Simulation summary

Q: What does HSE06, on r²SCAN+rVV10's cells give for Tl$_{2}$ZnBr$_{4}$ [P4$_{2}$/mcm, tetragonal]?
A: The HSE06 hydrostatic gap deformation potential ∂E$_{g}$/∂ln V is 4.73 eV and the dE_g/dP (HSE06) is -284.1 meV per GPa.